At the r2SCAN+rVV10 level, a polar o-phase (Pca21) ZrO₂ (001) film with 6 layers of metal ions and vacuum on both sides (biaxially strained by +3%, positive and negative faces capped with OH⁻ and H⁺ respectively, 1 of each per 28 Å² cell, polar axis [001]) (remark: not checked against measurements) shows an expansion (+) or contraction (−) of the 1–2 cation layer spacing relative to bulk (numbering starts at the face the polarization points toward) of -5.6 %, an expansion (+) or contraction (−) of the 2–3 cation layer spacing relative to bulk (numbering starts at the face the polarization points toward) of -1.6 %, an expansion (+) or contraction (−) of the 3–4 cation layer spacing relative to bulk (numbering starts at the face the polarization points toward) of -1.4 %, an expansion (+) or contraction (−) of the 4–5 cation layer spacing relative to bulk (numbering starts at the face the polarization points toward) of 1.4 % and an expansion (+) or contraction (−) of the 5–6 cation layer spacing relative to bulk (numbering starts at the face the polarization points toward) of -2.5 %.